Simulation summary

rock-salt NbC (Fm-3m), Al substituting for Nb, 1 in 27; HSE (remark: doubtful); ΔE_sub 1.75 eV
V2NiCu (P4/mmm), (110) surface, 8.8 Å film; r²SCAN; surface energy σ 2.56 J/m^2
La2BiO2 (I4/mmm), Cl substituting for O, 1 in 10; r2SCAN+rVV10; ΔE_sub 3.14 eV
LaYIrGa (Amm2); optB86b-vdW (remark: doubtful: it includes the strain energy of another functional's geometry); E_form -0.69 eV atom⁻¹
IrB3 (P-6m2), neutral boron monovacancy (V_{B}) (6-fold site), 72 atoms per supercell; GGA-PBEsol; DOS near E_F (about ±0.4 eV) 0.409 states/eV per atom
ordered SnS1.5Te0.5, niobium atom occupying a tin lattice site (Nb_{Sn}) (next to 4 S and 2 Te) in a sheet, 1 out of 12; GGA-PBEsol (remark: doubtful); ΔE_sub -0.95 eV
Ba3Pt7Cu2 (R-3m), neutral copper monovacancy (V_{Cu}), 36 atoms per supercell; r²SCAN; mean outward relaxation of the nearest neighbours around the defect 0.014 angstrom; maximum host-atom displacement 0.167 angstrom
ordered Sn0.3Ge0.3Si0.4 (Cm); r²SCAN; a-axis length 13.69 angstrom; lattice constant b 4.125 angstrom; lattice constant c 10.11 angstrom
Sr2Pt3GaSi4 (P-4m2), neutral gallium antisite on the silicon site (Ga_{Si}) (site 2 of 3), 30-atom simulation cell, with respect to the elemental phases; TM (remark: doubtful: it includes the strain energy of another functional's geometry); defect formation enthalpy ΔH_f 0.23 eV
CsVSSe2 (P-1); GGA-PBEsol; DOS near E_F (about ±0.2 eV) 0.388 states/eV per atom; near-E_F spin polarization -46.23 %; largest local spin magnetic moment μ_spin 0.429 Bohr magnetons
MgY2Al (P4/mmm), gallium atom occupying an aluminum lattice site (Ga_{Al}), 1 out of 8; r²SCAN; DOS near E_F (about ±0.4 eV) 0.657 states/eV per atom
Bi2Sb4S4Te5, germanium atom occupying a bismuth lattice site (Ge_{Bi}) (next to 2 S and 4 Te) in a sheet, 1 out of 4; GGA-PBEsol; work function 5.11 eV
MnPdNiGa (I-4m2), (100) surface, 5.7 Å film; GGA-PBEsol; work function 4.42 eV
BaInGe (11-20) surface (P3m1), 9.1 Å thick film; HSE (remark: doubtful: it includes the strain energy of another functional's geometry); surface energy σ 0.62 J/m^2
Cd2Zn3Te5 (Cm), Al substituting for Cd (site 2 of 2), 1 in 6; r²SCAN; ΔE_sub 1.43 eV
Ag2InSnTe4 (I-42m); HSEsol; DOS near E_F (about ±0.4 eV) 0.241 states/eV per atom